{"formula": "chromium(III) chloride", "case": "atomically thin sheet", "xc": "DFT-HSE06", "largest spin moment on one atom [μB]": 2.972}
{"formula": "Ba6Ni5O15", "sg": "R32", "xc": "TASK", "largest spin moment on one atom [μB]": 1.648}